Crystal	Symmetry	System	Method	Remark	E_vac − E_VBM [eV]
Cs2VF4	I4/mmm	(100) surface, 4.2 Å film	PBEsol	not the ground state	0.73
tetragonal CaTaNO2	I4/mcm	(100) face, 8.1 Å thick	HSE06	-	5.79
rhombohedral CrCl3	R-3	free-standing 2D crystal, 1-layer	LDA	-	6.66
cubic CsLiSeO4	F-43m	(110) face, 8.6 Å thick	r2SCAN	-	6.91
K2NiCl4	I4/mmm	(100) surface, 11.8 Å film	r2SCAN	-	5.96
KTlO2	R-3m	(11-20) surface, 5.2 Å film	HSE06	-	5.32
double perovskite In2MnNiO6	-	(010) face, 10.6 Å thick	HSE06	-	7.21
rhombohedral InSbSe2	R-3m	(10-10) face, 12.0 Å thick	HSE06	-	4.62